Simulation summary

We ran r2SCAN on r2SCAN+rVV10 geometries on an N atom (bonded to 2 C and Zr, and to Si of the surface) of intact adsorbed Zr(NMe2)4 on amorphous SiO2 with 4.1 OH groups/nm² (adsorbed at an areal density of 0.69/nm²) (remark: one small patch, and a learned potential made the glass; the surface is metastable, as it has a lower form; at best metastable, as a reacted form is lower) and found that its ground-state q_Bader(N) is -1.42 e, its Bader charge of N with the core hole (hole charge included) is -1.27 e and its increase in the adsorbate's Bader electron population with the core hole (an overestimate of the charge transfer) is 0.14.
We ran B2GP-PLYP-D3(BJ)//ωB97X-D3(BJ) on the gas-phase dissociative ionization e⁻ + SiH(OEt)2 → SiH(OEt) + OEt⁺ (rearranged) + 2 e⁻ (remark: not checked against measurements) and found that its thermodynamic energy threshold E_thr at 0 K is 9.65 eV.
When Ge on Sb's site in orthorhombic Sb2Se3 (Pnma) (on the 4c site with 6 Se neighbours at a mean 2.95 Å) is calculated with r2SCAN+rVV10 with HSE06 band edges (remark: this method missed its lab check), the max. stable charge state q is 3 e and the minimum stable charge state is -1 e.
When the reaction Rh(cod)(Cp)* → Rh(cod)* + (Cp)* on Rh(211) (cod: 1,5-cyclooctadiene) is calculated with harmonic transition-state theory on optB88-vdW//rev-vdW-DF2 (remark: the same calculation in rev-vdW-DF2 missed its lab check on barriers), the log₁₀ of the forward rate constant kf (s⁻¹) at 200 °C is 11.5, the log₁₀ of the forward rate constant kf (s⁻¹) at 300 °C is 11.8, the log₁₀ of the forward rate constant kf (s⁻¹) at 400 °C is 12.0, the log10 of the site-normalized backward rate constant in s⁻¹ at unit coverages, 300 °C is -3.3 and the log10 of the reactive sticking coefficient at 300 °C is 0.0.
When the breaking of the silicon-hydrogen bond in Si(GeH3)F2-H (a molecular model of SiGe) by the F⁻ ion in water (microsolvated by 3 extra waters, 1 mol/L etchant, associative route) is calculated with DLPNO-CCSD(T)/CBS//B3LYP-D4 plus ωB97M-V/SMD solvation (remark: this method missed its lab check; the change with temperature is unreliable), the log10 k (Eyring, per bond, k in s⁻¹, 80 °C, 1 M etchant) is -1.4.
When the reaction H2(g) + F* → H* + HF(g) (exchange with a surface group; the two bonds swap partners) at a surface Ge atom on F/Ge(111) (1.25 nm² slab cell) is calculated with r2SCAN+rVV10 (remark: not checked against measurements; a state may be no true minimum), the pre-desorption reaction energy, from separated reactants to adsorbed products is -0.18 eV and the E_des of the gaseous product is 0.32 eV.
We ran scalar-relativistic r2SCAN on the nitrogen–indium neutral-atom pair in isolation (lowest-lying electronic state obtained) and found that its E_HOMO at R = 1 Å is -7.10 eV, its E_HOMO at R = 1.1 Å is -7.12 eV, its E_HOMO at R = 1.2 Å is -7.00 eV, its E_HOMO at R = 1.3 Å is -6.78 eV, its E_HOMO at R = 1.4 Å is -6.51 eV and its E_HOMO at R = 1.5 Å is -6.25 eV.
When the loss of one I atom from adsorbed ZnI2 to the Mo(110) surface, leaving ZnI* and I* is calculated with r2SCAN+rVV10//rev-vdW-DF2 (remark: the same calculation in rev-vdW-DF2 missed its lab check; the barrier may be far too high, as the path may not begin at the reactant's lowest pose; the path may not begin at the reactant's pose; no saddle, as the path falls straight to the products), the peak energy of the proposed reaction pathway with respect to the gaseous reactant is -3.28 eV.
We ran ωB97M-V//PBE0-D3(BJ) on gaseous Al(CH3)2Cl (p = 10 Pa, p(N2) = 100 Pa) (remark: not checked against measurements) and found that its log10 f_monomer at equilibrium, formula-unit basis, 100 °C is -2.0, its log10 f_monomer at equilibrium, formula-unit basis, 200 °C is -0.2, its log10 f_monomer at equilibrium, formula-unit basis, 300 °C is 0.0 and its log10 f_monomer at equilibrium, formula-unit basis, 400 °C is 0.0.
When the gas-phase dissociative ionization e⁻ + ZrCl(OMe)3 → ZrCl(OMe)2 + OCH3⁺ (rearranged) + 2 e⁻ is calculated with ωB97M-V//ωB97X-D3(BJ) (remark: not checked against measurements), the thermodynamic energy threshold E_thr at 0 K is 12.02 eV.
When an O atom (bonded to 2 In and 2 Zn; to 1 In and 3 Zn without the defect; 3.61 Å from the defect) at an O vacancy holding one H (charge -1; as H on metal; the missing O was bonded to 1 In and 3 Zn; nearest metals Zn at 1.6 Å, Zn at 1.8 Å, In at 2.0 Å, Zn at 2.1 Å and Zn at 3.5 Å) in amorphous In-Ga-Zn oxide (In:Ga:Zn = 1:1:4) is calculated with r²SCAN (remark: not checked against measurements; a learned potential made the glass; it may ionize in a larger cell; metals trap two of the electrons, and in HSE06 such forms are almost never as stable as charge +1; without the cell's charged background, about 0.2 eV higher per unit of positive charge; with the core hole its sign may differ), the initial-state O 1s binding energy relative to the average for oxygen in the defect-free film is -0.33 eV and the initial-state contribution to the O 1s binding energy shift, referenced to the same atom with no defect present is -0.39 eV.
When Ge-Cl cleavage by H3PO4(aq) in Ge(OH)3-Cl (microsolvated by 3 extra waters, 1 mol/L etchant, associative route) is calculated with ωB97M-V/SMD//B3LYP-D4 (remark: this method missed its lab check), the reactant-complex free energy at 25 °C, referenced to the free reactants is 16.7 kJ mol⁻¹, the ΔG‡(TS1) vs. separated reactants (Ge–O formation, 25 °C) is 24.5 kJ mol⁻¹, the ΔG(INT1, adduct) at 25 °C relative to separated reactants is 11.5 kJ mol⁻¹, the Gibbs free energy change from the isolated reactants to the second transition state (hydrogen transfer) at 25 °C is 26.9 kJ mol⁻¹, the Gibbs energy ΔG of the 2nd intermediate (addition complex) relative to the infinitely separated reactants at 25 °C is 15.6 kJ mol⁻¹ and the Gibbs energy ΔG at 25 °C of transition state 3 (germanium–chlorine bond cleavage accompanied by hydrogen transfer) referenced to infinitely separated reactants is 25.0 kJ mol⁻¹.
We ran r2SCAN on r2SCAN+rVV10 geometries on a surface Ni atom (bonded to 6 Al and 4 Ni, and to Sn of the adsorbate; 0.2 Å below the adsorbate-free surface's top heavy atom) beside reacted SnCl4 (split into Cl3Sn (on Al and Ni) and Cl (on Al and Ni)) on clean NiAl(110) surface (adsorbed at an areal density of 1.08/nm²) (remark: other products may be lower) and found that its ground-state q_Bader(Ni) is -1.99 e and its Bader charge of Ni with the core hole (hole charge included) is -1.22 e.
When LiNbO3 (R3c) (LiNbO3-type structure, in compression along [0001], other stresses relaxed) is calculated with RPBE (remark: past the first instability in r2SCAN), the σ_true (compression positive) at compressive strain ε = 30% is 58.2 GPa.
We ran HSE06 on r2SCAN+rVV10 geometries on the non-polar Pbcn phase of Hf0.5Zr0.5O2 with 3.12% of the cations replaced by Sc and 3.12% by Ta (σ = 0, single SQS configuration, Hf15Zr15ScTaO64) (remark: not checked against measurements) and found that its computed electronic band gap (counting any defect levels) is 5.89 eV.
We ran HSE06 on r2SCAN geometries on an In atom (bonded to 5 O at 2.04 to 2.55 Å) in non-crystalline In2O3 (pristine, quenched model 2) (remark: such values missed their lab check, which had only other elements; a learned potential made the glass) and found that its C_Q(¹¹⁵In) is 317 MHz.
We ran r2SCAN+rVV10 on the reaction HF(g) → HF(surface, split or whole) on hydroxylated m-ZrO2(-111) (4.5 bridging OH/nm²) after adsorption of 1.5 HF/nm² (lateral cell area of 1.33 nm²) (remark: not checked against measurements; a rebuilt layer, which a real surface needn't reach) and found that its average reaction energy from zero to this coverage is -1.81 eV and its incremental reaction energy, averaged from 0.8 per nm² up to this coverage is -1.81 eV.
When substitutional gallium on the ruthenium site (Ga_Ru) in CsCl-type AlRu is calculated with GGA-PBEsol (remark: not checked against measurements), the change in defect formation energy at -1.5% volumetric strain under hydrostatic deformation is 57 meV, the change in defect formation energy at +1.5% volumetric strain under hydrostatic deformation is -60 meV, the ΔEf at -2% biaxial strain in the (001) plane is 49 meV, the ΔEf at +2% biaxial strain in the (001) plane is -107 meV, the formation energy relative to the unstrained crystal at -1% strain under [100] uniaxial stress is 10 meV and the formation energy relative to the unstrained crystal at +1% strain under [100] uniaxial stress is -17 meV.
We ran LAK ΔSCF on r2SCAN geometries on a Hf atom (bonded to 6 O at 2.04 to 2.16 Å; 2.9 Å into the amorphous HfO2 from the electrode's outer plane) in a stack of Pt/a-HfO2/Pt junction with (111)-oriented electrodes (remark: atoms' shifts narrowly missed their lab check; one small model of the interface; the stack has a lower, rebuilt form; the shift's zero is unsure by a few tenths of an eV; the frozen core made Hf's shifts 21% too large in test molecules) and found that its Hf 4f peak shift toward higher binding energy from the average position in a-HfO2 at 3 to 5.5 Å from the metal surface is -0.62 eV.
When the reaction MoO2Cl2* + Si* → MoO2Cl* + SiCl* on Si-terminated tetragonal MoSi2(112) precovered with 16.9 Si per nm² (1.24 nm² cell) is calculated with harmonic transition-state theory on RPBE//rev-vdW-DF2 (remark: the surface itself rearranges; the layer rearranges into a lower form than its reference; the layer has a lower arrangement that the search missed; the barrier may be too low, as DFT didn't follow the whole path; DFT didn't follow the whole path; may be too fast, as any rise to the separated fragments isn't counted), the log10 of the forward rate constant in site⁻¹ s⁻¹ at 200 °C and unit coverages is 3.7, the log10 of the forward rate constant in site⁻¹ s⁻¹ at 300 °C and unit coverages is 5.1 and the log10 of the forward rate constant in site⁻¹ s⁻¹ at 400 °C and unit coverages is 6.1.
When the reaction O-H* + Hf(NMe2)4 → O-Hf(NMe2)3* + HNMe2 (Hf(NMe2)4 = tetrakis(dimethylamido)hafnium) at a full inhibitor layer of (dimethylamino)trimethylsilane (bound by SiMe3(NMe2) + H* → SiC3H9* + C2H7N; 2.0 per nm²) on β-Si3N4(0001) surface terminated with 6.0 OH nm⁻² and 6.0 NH nm⁻² (lateral cell area: 1.50 nm²) is calculated with r2SCAN+rVV10 (remark: not checked against measurements; from a constrained structure, not a true saddle; the slab has a lower form), the transition-state energy relative to the separated reactants is 0.62 eV, the activation barrier from the adsorbed state is 1.18 eV and the TS energy on the inhibited surface relative to that on the uninhibited surface, each at its best site is 1.58 eV.
When gaseous SnBr3⁻ (singlet, anion of: tin tribromide) is calculated with ωB97X-D3(BJ), the E_ZPE is 0.052 eV.
When an In atom (bonded to 5 O; 3.53 Å from the defect) at an O vacancy (charge +2; the missing O was bonded to 4 Ga; nearest metals Ga at 2.2 Å, Ga at 2.2 Å, Ga at 2.5 Å, Ga at 2.7 Å and Ga at 3.5 Å) in amorphous In-Ga oxide (In:Ga = 1:5) is calculated with HSE06 on r2SCAN geometries (remark: such values missed their lab check, which had only other elements; a learned potential made the glass), the C_Q(¹¹⁵In) is 298 MHz.
When molybdenum at an interstitial site (Mo_i) in alpha-quartz GeO2 (P3_121, #152) is calculated with DD-RSH-CAM (remark: a lower state may be missing; less sure for a partly filled d or f shell; the host's gap may be too wide; this method missed its lab check), the (5+/4+) transition level above the valence band is 2.55 eV, the (5+/4+) transition level below the conduction band is 6.12 eV, the (4+/3+) transition level above the valence band is 4.25 eV, the (4+/3+) transition level below the conduction band is 4.42 eV, the (3+/+) transition level above the valence band is 4.76 eV and the (3+/+) transition level below the conduction band is 3.91 eV.